Computed values

formula	case	functional	remark	ionization energy [eV]
CdPb5O6	two-dimensional structure	r2SCAN+rVV10	doubtful	4.70
CdBr2	sheet, +1% uniaxial strain in its plane, at right angles to a shortest lattice vector	r2SCAN meta-GGA	-	7.63
ZnI2	two-dimensional structure	HSE06@PBE	-	6.56
SnMoS4	sheet, +0.8% biaxial strain in its plane	HSE12s	-	6.16
TiCl3	two-dimensional structure	r2SCAN meta-GGA	-	5.70
Tl3Ga3Se4Te2	two-dimensional structure	DFT-LDA	doubtful	5.32
Hg6TeS3Se2	two-dimensional structure, +2.4% biaxial strain in its plane	DFT (PBEsol)	doubtful	5.42
MgCl2	two-dimensional structure	DFT (PBEsol)	-	8.21
ordered Hf0.8Zr0.2Se2	two-dimensional structure, +3% biaxial strain in its plane	HSE06 hybrid DFT	-	6.47
Sn3S4Se2	two-dimensional structure, +3% biaxial strain in its plane	DFT (PBEsol)	-	6.40
Ge2Bi2Se5	two-dimensional structure, -0.5% biaxial strain in its plane	DFT-LDA	-	5.58
Sb2S3	two-dimensional structure, +0.8% uniaxial strain along a shortest lattice vector	DFT (PBEsol)	-	5.39
ZrS2	two-dimensional structure	r2SCAN meta-GGA	-	6.80
GaB3N2P2	two-dimensional structure, -2% uniaxial strain in its plane, at right angles to a shortest lattice vector	HSE06 hybrid DFT	doubtful: the cell may not be fully relaxed	5.85
Ge2SeTe	sheet, +3% uniaxial strain along a shortest lattice vector, other dimensions held	HSE12s	doubtful	4.65
ordered SnSe0.5Te0.5	two-dimensional structure	LAK	doubtful: it relaxed to a cell whose proportions differ from the given one's by over 8%	4.69
Sb2SeS2	two-dimensional structure, +1.5% biaxial strain in its plane	r2SCAN meta-GGA	-	5.48
InGaSSe	two-dimensional structure, -0.75% biaxial strain in its plane	DFT (PBEsol)	-	5.48
InSbGeTe4	two-dimensional structure	vdW-DF	doubtful	4.73
ordered AuBr0.5I0.5	two-dimensional structure	r2SCAN meta-GGA	doubtful	6.28
SnZnSe2	sheet	r2SCAN meta-GGA	doubtful	5.52
PuBr3	two-dimensional structure	HSE06 hybrid DFT	-	6.63
USbAsO6	two-dimensional structure, +1% biaxial strain in its plane	r2SCAN+D3(BJ)+SOC	doubtful	6.52
ScAlCl6	two-dimensional structure, +3% biaxial strain in its plane	r2SCAN meta-GGA	-	8.52
Pt3S2Te2Se2	two-dimensional structure, -1% biaxial strain in its plane	r2SCAN meta-GGA	-	5.22
Ge2S3Se	sheet, on the lattice of Sn2S3Se	HSE06 hybrid DFT	-	7.09
ordered GeS0.5Se1.5	two-dimensional structure	HSE03	doubtful: this k-mesh is coarse for a metal	6.19
InSe	two-dimensional structure, -0.8% uniaxial strain along a shortest lattice vector	PBEsol+D3(BJ)	-	6.08
SnSe	two-dimensional structure, +6% biaxial strain in its plane	WC	-	4.97
AlSe	two-dimensional structure, -2% biaxial strain in its plane	HSE06@PBE	-	6.35
ordered PbS0.5Se0.5	two-dimensional structure, +0.8% biaxial strain in its plane	r2SCAN meta-GGA	doubtful	4.61
ScGeBiTe4	two-dimensional structure	DFT (PBEsol)	doubtful	5.69